Simulation summary

Calculations on orthorhombic cesium beryllium selenide (Cs2BeSe2) (Cmmm, No. 65) with r2SCAN+rVV10 yield a Cs 5p PDOS per atom integrated over occupied states of 5.9, a band center ε_5p − E_VBM of occupied Cs states of -8.10 eV, a Se 4p PDOS per atom integrated over occupied states of 4.9 and a band center ε_4p − E_VBM of occupied Se states of -1.20 eV.
With DFT-r2SCAN, we obtain for monoclinic cesium lithium tungstate (Cc, No. 9) a splitting of the top two valence bands of 0.00 eV.